compound	symmetry	system	theory	remark	apparent carrier density from the size of the mean Hall coefficient at 295 K [×10²² cm⁻³]	Hall mobility at 295 K per nm of mean free path [cm²/(V s)]
Mg₂Au	Pnma	r2SCAN cell and atomic positions, with c > a > b	PBEsol + Boltzmann transport with a constant mean free path	the same calculation in r2SCAN missed its lab check	14.6	0.400
η2-CuAl	-	r²SCAN geometry, b < c < a setting	LAK + Boltzmann transport with a constant mean free path	the same calculation in r2SCAN missed its lab check	4.35	1.16
LaRuGe	P4/nmm	cell and coordinates from the r²SCAN meta-GGA	LAK + Boltzmann transport with a constant mean free path	the same calculation in r2SCAN missed its lab check	3.53	1.09
Ba₃Pt₄Al₄	Cmcm	r2SCAN cell and atomic positions, with c > a > b	LAK + Boltzmann transport with a constant mean free path	the same calculation in r2SCAN missed its lab check	2.01	1.10
TaCoB₂	Pnma	r2SCAN cell and atomic positions, with c > a > b	r2SCAN+SOC + Boltzmann transport with a constant mean free path	the same calculation in r2SCAN missed its lab check	1.56	1.26
Mo₂As₃	C2/m	r²SCAN geometry, b < c < a setting	r2SCAN+SOC + Boltzmann transport with a constant mean free path	the same calculation in r2SCAN missed its lab check; so anisotropic that a polycrystal's value can lie far from the mean	1.42	1.26
alpha2-Au₃Zn	-	crystal structure from r²SCAN, lattice constants ordered c < b < a	LAK + Boltzmann transport with a constant mean free path	the same calculation in r2SCAN missed its lab check	3.51	1.07
SrMg2Pd	Cmcm	r2SCAN structure, axes a < c < b	LAK + Boltzmann transport with a constant mean free path	the same calculation in r2SCAN missed its lab check; so anisotropic that a polycrystal's value can lie far from the mean	5.07	0.795
Ta₆Ga₅	P6₃/mmc	cell and coordinates from the r²SCAN meta-GGA	HSE06 + Boltzmann transport with a constant mean free path	the same calculation in r2SCAN missed its lab check	0.905	3.17
ScPdGa	Pnma	r2SCAN cell and atomic positions, with c > a > b	r2SCAN+SOC + Boltzmann transport with a constant mean free path	the same calculation in r2SCAN missed its lab check; so anisotropic that a polycrystal's value can lie far from the mean	6.60	0.708
Hf2Ni3Si4	Cmce	r2SCAN structure, axes a < c < b	r2SCAN + Boltzmann transport with a constant mean free path	this method missed its lab check; so anisotropic that a polycrystal's value can lie far from the mean	2.10	1.46
α-PdBi₂	-	r²SCAN geometry, b < c < a setting	r2SCAN + Boltzmann transport with a constant mean free path	this method missed its lab check	2.81	1.27
Ni₂HfSb	P6₃/mmc	cell and coordinates from the r²SCAN meta-GGA	r2SCAN+SOC + Boltzmann transport with a constant mean free path	the same calculation in r2SCAN missed its lab check; so anisotropic that a polycrystal's value can lie far from the mean	2.00	1.99
CaGaN	P4/nmm	cell and coordinates from the r²SCAN meta-GGA	r2SCAN + Boltzmann transport with a constant mean free path	this method missed its lab check; so anisotropic that a polycrystal's value can lie far from the mean	1.01	2.45
Nb7As4	C2/m	r2SCAN structure, axes b < c < a	r2SCAN + Boltzmann transport with a constant mean free path	this method missed its lab check; the bands' parts of the mean Hall coefficient nearly cancel, so unequal scattering could change even its sign	9.13	0.307
TaNiP	Pnma	r2SCAN structure, axes b < a < c	PBEsol + Boltzmann transport with a constant mean free path	the same calculation in r2SCAN missed its lab check	0.641	2.42
NiAs-type NbS	-	cell and coordinates from the r²SCAN meta-GGA	LAK + Boltzmann transport with a constant mean free path	the same calculation in r2SCAN missed its lab check; the lattice has imaginary phonons at 295 K in one or more functionals	4.63	1.73
LaIr3B2	P6/mmm	r2SCAN structure	PBEsol + Boltzmann transport with a constant mean free path	the same calculation in r2SCAN missed its lab check; so anisotropic that a polycrystal's value can lie far from the mean	2.25	1.73
Lu2ReC2	Pnma	r2SCAN structure, axes b < a < c	r2SCAN+SOC + Boltzmann transport with a constant mean free path	the same calculation in r2SCAN missed its lab check	1.63	1.44
ScCu₂Si₂	I4/mmm	cell and coordinates from the r²SCAN meta-GGA	PBEsol + Boltzmann transport with a constant mean free path	the same calculation in r2SCAN missed its lab check	3.81	0.902
B2 AuZn	Pm3̄m	cell and coordinates from the r²SCAN meta-GGA	r2SCAN + Boltzmann transport with a constant mean free path	this method missed its lab check; the lattice has imaginary phonons at 295 K in one or more functionals	14.6	0.516
Pu2C3-type La₂C₃	-	cell and coordinates from the r²SCAN meta-GGA	PBEsol + Boltzmann transport with a constant mean free path	the same calculation in r2SCAN missed its lab check	1.30	1.11
La2MgNi2	P4/mbm	r2SCAN structure	HSE06 + Boltzmann transport with a constant mean free path	the same calculation in r2SCAN missed its lab check	6.36	0.533
Zr₂Al	I4/mcm	cell and coordinates from the r²SCAN meta-GGA	r2SCAN+SOC + Boltzmann transport with a constant mean free path	the same calculation in r2SCAN missed its lab check	4.00	1.21
Hg	P6/mmm	r2SCAN structure	HSE06 + Boltzmann transport with a constant mean free path	the same calculation in r2SCAN missed its lab check; the lattice has imaginary phonons at 295 K in one or more functionals	0.596	3.91
Heusler Cu2TiIn	Fm-3m	r2SCAN structure	r2SCAN+SOC + Boltzmann transport with a constant mean free path	the same calculation in r2SCAN missed its lab check	2.78	1.82
Sr₂Pb₃	P4/mbm	cell and coordinates from the r²SCAN meta-GGA	HSE06 + Boltzmann transport with a constant mean free path	the same calculation in r2SCAN missed its lab check	1.48	1.96
rock-salt YSe	Fm-3m	r2SCAN structure	PBEsol + Boltzmann transport with a constant mean free path	the same calculation in r2SCAN missed its lab check; the lattice has imaginary phonons at 295 K in one or more functionals	2.78	2.09
Zr₂Zn	I4/mmm	cell and coordinates from the r²SCAN meta-GGA	LAK + Boltzmann transport with a constant mean free path	the same calculation in r2SCAN missed its lab check; the lattice has imaginary phonons at 295 K in one or more functionals	1.98	2.40
Ca5Pd2	C2/c	r2SCAN structure, axes b < c < a	r2SCAN+SOC + Boltzmann transport with a constant mean free path	the same calculation in r2SCAN missed its lab check	1.74	1.33
YNiAl₂	Cmcm	relaxed using the r2SCAN functional, a the shortest axis and b the longest	HSE06 + Boltzmann transport with a constant mean free path	the same calculation in r2SCAN missed its lab check; so anisotropic that a polycrystal's value can lie far from the mean	2.59	1.37
Heusler Cu₂ScAl	-	cell and coordinates from the r²SCAN meta-GGA	r2SCAN + Boltzmann transport with a constant mean free path	this method missed its lab check	2.30	2.19